compound, symmetry, case, theory, remark, result
ThRu2Pb2, I4/mmm, -, AM05, -, D(E) averaged from about 0.2 eV below to about 0.2 eV above E_F 0.527 states/eV per atom
LiNiOS, R3m, -, RPBE, -, theoretical band gap E_g 0.00 eV
ZnHgCdTe3, Imm2, -, r2SCAN meta-GGA, -, atomic volume 33.0 Å3/atom
AlYO3, R-3c, at the lattice parameters of YCrO3, HSE06 hybrid DFT, -, theoretical minimum direct band gap 6.313 eV
Cd3PbSe2Te2, R3m, -, r2SCAN meta-GGA, doubtful: it includes the strain energy of another functional's geometry, ΔH_f -0.52 eV per atom
V2Hf2Pb4O13, Imm2, -, r2SCAN meta-GGA, -, "theoretical gap between occupied and unoccupied bands at the sampled k-points (may overestimate the band gap, reported as 0 below 0.1 eV) 1.88 eV"
Ti2LaCaO6, Fm-3m, at the lattice parameters of CaLaRu2O6, revPBE, -, theoretical band gap E_g 0.00 eV
ordered GaAs0.25Sb0.75, P-43m, -, PET-MAD-S 1.6 (machine-learned potential), -, atomic volume 27.3 Å3/atom